Computed values

[HSE06] SiO2 on Si3N4, N atom (bonded to 1 H at 1.02 Å and 2 Si at 1.70 to 1.72 Å; 0.5 Å from the defect's centre; 6.6 Å into the amorphous Si3N4 from the interface) at an N dangling bond (backed by two Si) with added H (charge +1; spin moment 1 μB; 6.4 Å into the amorphous Si3N4 from the interface) in a stack (remark: one small model of the interface): nitrogen partial atomic charge (IAO scheme, ground state) = -0.90 e
[HSE06] amorphous Al2O3 film on amorphous InGaZnO4, added N atom (bonded to 2 O at 1.22 to 1.25 Å and 1 Zn at 2.24 Å; 3.4 Å into the amorphous InGaZnO4 from the interface) at N on O's site with added H (charge +6; 3.7 Å into the amorphous InGaZnO4 from the interface) in a stack (remark: one small model of the interface; includes a wider rearrangement of the stack; an unsure alignment; atoms move off their sites): nitrogen partial atomic charge (IAO scheme, ground state) = 0.25 e
[HSE06] SiO2 on the polar faces of Al0.25Ga0.75N, N atom (bonded to 1 Al at 1.83 Å and 3 Ga at 1.96 to 2.06 Å; 2.8 Å from the defect's centre; 1.2 Å into the Al0.25Ga0.75N from the interface at the metal face (0001) of Al0.25Ga0.75N) at a Ga dangling bond (backed by three N) with added F (charge 0; 0.2 Å into the Al0.25Ga0.75N from the interface at the metal face (0001) of Al0.25Ga0.75N) in a stack (remark: one small model of the interface): nitrogen partial atomic charge (IAO scheme, ground state) = -0.91 e
[HSE06] Si4O5N2 layer on the (001) surface of silicon, N atom (bonded to 3 Si at 1.71 to 1.93 Å; 4.2 Å from the defect's centre; 4.1 Å into the amorphous Si4O5N2 from the other interface) at a Si dangling bond (backed by two N and one O) with added O (charge -1; 2.7 Å into the amorphous Si4O5N2 from the interface) in a stack (remark: one small model of the interface): nitrogen partial atomic charge (IAO scheme, ground state) = -1.12 e